[r2SCANh] Cu2CdSnTe4 in I-42m: calculated gap between filled and empty levels = 0.680 eV
[PBEsol] Eu2OI2 in Ibam, sulfur on the oxygen site, 1/6 substitution: substitution energy = 2.41 eV
[r²SCAN] InGa3Sb4 in Pm-3m: formation energy = 0.06 eV per atom
[HSE06] MgPt2Ga in P63/mmc, neutral carbon interstitial, 32-atom supercell, elemental reference states (remark: doubtful: it includes the strain energy of another functional's geometry): formation energy = 2.55 eV
[SG4] Ba2MgAsSb in Cmc21 (remark: doubtful: it includes the strain energy of another functional's geometry): formation energy = -0.95 eV per atom
[r2SCAN+rVV10] Co6BSn2(111) surface in Fm-3m, 4.3 Å thick film: density of states within about 0.2 eV of the Fermi level = 0.513 states/eV per atom, largest spin moment on one atom = 1.653 μB
[BEEF-vdW] ScPt5P in P4/mmm, neutral Sc-on-Pt antisite (11-fold site), 28-atom cell: density of states within about 0.4 eV of the Fermi level = 0.328 states/eV per atom
[HSE06] Sc2PAs(11-20) surface in P63/mmc, 5.6 Å thick film (remark: doubtful: this k-mesh is coarse for a metal): electron affinity = 4.00 eV